First-principles data

compound	case	theory	remark	result
aqueous cleavage of the Ga-O bond of Ga(OH)2(H2O)-OZn(OH)(H2O)2 (a cluster model of an oxide of In, Ga, Zn or Sn, such as IGZO or ITO) by water	3 further explicit waters, in pure water, hydrolysis	ωB97M-V/C-PCM//B3LYP-D4	this method missed its lab check; includes the metal's uptake of water; the metal may hold too few waters; forms with a further bridge, which can be much lower, were left out	free energy barrier to Ga–O bond breaking measured from the isolated reactants at 25 °C 23.0 kJ mol⁻¹
the aqueous cleavage of the In-O bond of In(OH)2(H2O)-OIn(OH)2(H2O) (a cluster model of In2O3) by water (helped by NH3)	3 further explicit waters, etchant at 1 mol/L, hydrolysis	ωB97M-V/C-PCM//B3LYP-D4	this method missed its lab check; in ωB97M-V/SMD it lies below a neighboring minimum, so is no barrier from that side; includes the metal's uptake of water; the metal may hold too few waters; forms with a further bridge, which can be much lower, were left out	free energy barrier to In–O bond breaking measured from the isolated reactants at 25 °C -44.5 kJ mol⁻¹
germanium Ge-Ge bond oxidation (aqueous, oxidizer H<sub>2</sub>O<sub>2</sub>, cluster model Ge(GeH<sub>3</sub>)<sub>2</sub>(OH)-GeH<sub>3</sub>)	3 further explicit waters, etchant at 1 mol/L, one-step oxidation	r2SCAN-D4/SMD//B3LYP-D4	this method missed its lab check	ΔG‡ relative to separated reactants for 2 Ge-O bonds forming, Ge-Ge bond breaking and O-O bond breaking, 25 °C 110.8 kJ mol⁻¹
Ge–Ge scission by HF in aqueous media (germanium modeled as the GeH<sub>2</sub>(GeH<sub>3</sub>)–GeH<sub>3</sub> cluster)	4 further explicit waters, etchant at 1 mol/L, direct path with no adduct	ωB97M-V/SMD//B3LYP-D4	this method missed its lab check; a structure keeps a stray imaginary mode	activation free energy with respect to the isolated reactants at 25 °C (Ge–Ge scission with Ge–F formation and 4 H transfers) 152.4 kJ mol⁻¹
cleavage of the In–O bond by aqueous OH⁻ in the InF<sub>2</sub>(H<sub>2</sub>O)-OIn(OH)<sub>2</sub>(H<sub>2</sub>O) cluster model of In<sub>2</sub>O<sub>3</sub>	3 further explicit waters, etchant at 1 mol/L, hydrolysis	r2SCAN-D4/SMD//B3LYP-D4	this method missed its lab check; includes the metal's uptake of water; the metal may hold too few waters; forms with a further bridge, which can be much lower, were left out	free energy barrier to In–O bond breaking measured from the isolated reactants at 25 °C -78.3 kJ mol⁻¹